First-principles data

formula	space group	case	functional	remark	result
beta-Ga2O3	C2/m, #12	vacancy–Ti complex (V_O–Ti_Ga), mean bond lengths 2.00 Å to the 6 O neighbours of the Ga site and 2.01 Å to the 4 Ga neighbours of the O site, net magnetization 0 μB at charge +3 and 1 μB at charge +2	HISS	one charge is never the lowest (negative U); the pair isn't bound at some charges	mass-weighted displacement ΔQ between the charge states (+3/+2) 1.72 amu^½ Å; largest displacement of an atom between the charge states (+3/+2) 0.13 Å
gaseous TiCl2(NEtMe)	-	name: dichloro(ethylmethylamido)titanium	G0W0@ωB97X-D3(BJ)//ωB97X-D3(BJ)	not checked against measurements	binding energy of occupied level 19 (counted from the highest, with levels of like energy grouped) 24.4 eV; binding energy of occupied level 20 (counted from the highest, with levels of like energy grouped) 27.9 eV
dehydrated amorphous SiO2 with strained, exposed Si sites and 1.4 free OH/nm²	-	intact adsorbed (3-aminopropyl)triethoxysilane, θ = 0.69 nm⁻²	r2SCAN on r2SCAN+rVV10 geometries	one small patch, and a learned potential made the glass; the surface is metastable, as it has a lower form	shift of the vacuum level by the adsorbate (relative to the adsorbate-free surface) -1.26 eV
O_i point defect near the interface of a-Al2O3 on a-InGaZn4O7	-	4.4 Å inside a-Al2O3 from interface 1, Al coordination number 3 (q = +2) and 4 (q = -2)	TASK	one site in one model; the defect moves or rebonds away from this site; the same calculation in HSE06 missed its lab check	effective correlation energy U (charge -1) -0.72 eV
gaseous GeOBr2	-	name: dibromooxogermanium	binary-encounter-Bethe (BEB) theory on Hartree-Fock orbitals with an ωB97M-V threshold	not checked against measurements	electron-impact ionization rate coefficient (Maxwellian electrons, kT = 2 eV) 2e-16 m³/s; electron-impact ionization rate coefficient (Maxwellian electrons, kT = 3 eV) 2e-15 m³/s; electron-impact ionization rate coefficient (Maxwellian electrons, kT = 5 eV) 1.4e-14 m³/s
fully strained Si0.5Ge0.5 on Si(001)	-	Si atom (bonded to 2 Si at 2.33 to 2.36 Å and 2 Ge at 2.39 to 2.43 Å; 3.9 Å from the defect's centre; 4.9 Å into the Si0.5Ge0.5 from the interface) at a Si vacancy (charge -1; spin moment 1 μB; 7.7 Å into the Si0.5Ge0.5 from the interface) in a stack	r2SCAN ΔSCF on HSE06 geometries	atoms' shifts narrowly missed their lab check; one small model of the interface; the mean of any spin-split line; the frozen core made Si's shifts 12% too large in test molecules	core-level Si 2p binding-energy shift (relative to the mean line inside the Si0.5Ge0.5 without the defect) -0.38 eV
ordered Ga0.25Al0.75P	P-43m, #215	Fe interstitial, atomically ordered alloy, each species in equilibrium with its pure elemental phase	r2SCAN with HSE06 band edges	a lower state may be missing; not checked against measurements	formation energy with Fermi level in mid gap 1.96 eV; most stable charge with Fermi level in mid gap 1 e
N penetration into stepped Ru(10-15)	-	weakest-bound of 10 N adatoms per supercell (9.9 atoms/nm²), from its preferred subsurface site in the top 2.15 Å to its preferred site 2.15 to 4.3 Å below the surface, others still adsorbed	RPBE + harmonic transition-state theory on rescaled rev-vdW-DF2 geometries and vibrations	not checked against measurements	log10 of the rate constant in s⁻¹ (200 °C) -6.5; log10 of the rate constant in s⁻¹ (300 °C) -3.1; log10 of the rate constant in s⁻¹ (400 °C) -0.7
C	Fd-3m, #227	Pt substitutional, charge -2, spin 1, about C3v symmetry, nucleus: C with 4 C at 1.54 to 1.56 Å, 2.98 Å from the atom with the most spin, mean of 3 alike	r2SCAN on HSE06 geometries	the ground state is unsure; in a test radical the isotropic part was over 25% off the all-electron value	isotropic ¹³C hyperfine coupling a 6.36 MHz; axial ¹³C hyperfine coupling b (A∥ = a + 2b) -0.48 MHz
aminated (001)-oriented monoclinic HfO2 with surface densities of 3.8 nm⁻² for bridging NH2 and 3.8 nm⁻² for bridging OH	-	C atom (bonded to 3 H and C; C-C 1.48 Å) of intact adsorbed acetylacetone (enol), θ = 0.95 nm⁻²	HSE06 ΔSCF on r2SCAN+rVV10 geometries	not checked against measurements; the surface is metastable, as it has a lower form; at best metastable, as a reacted form is lower	core-level C 1s binding-energy shift (relative to C bonded to 3 H and C in gaseous Hacac, 1.49 Å from its heavy neighbour) -0.15 eV
manganese substituting for nickel at the Σ5 (310)[001] symmetric tilt grain boundary in fluorite NiSi2	-	one solute per 0.92 nm² of boundary area	r²SCAN	not checked against measurements; the fracture surfaces are metastable; the cut leaves faces that lie above the crystal's plain ones	Rice-Wang change in the work of separation per solute atom (negative if embrittling) (solute at its most stable site on either fracture surface) -0.02 eV; change in the work of separation per area (solute at its most stable site on either fracture surface) 0.00 J/m²; free-surface segregation energy from a substitutional site in bulk NiSi2 (negative if bound) (solute at its most stable site on either fracture surface) 0.57 eV
hydroxylated α-Al2O3(0001) surface with 15.3 bridging OH groups per nm²	-	surface O atom (bonded to H and 2 Al, and to Ga of the adsorbate; donating an H bond to O; 0.1 Å above the adsorbate-free surface's top heavy atom) beside intact adsorbed Ga(NMe2)3, θ = 0.73 nm⁻²	r2SCAN+rVV10	-	bond length O-H 0.99 Å; shortest bond length O-Al 1.91 Å; longest bond length O-Al 2.11 Å; bond length O-Ga (to the adsorbate) 2.04 Å; hydrogen-bond length from H to its acceptor (donated to O) 1.78 Å